Ag2CuAl2 [Imm2], (010) surface, film thickness 7.5 Å / LDA / calculated bandgap energy 0.00 eV
PtNi2 [C2/m], (100) surface, film thickness 3.9 Å / PBEsol+DMFT / calculated bandgap energy 0.00 eV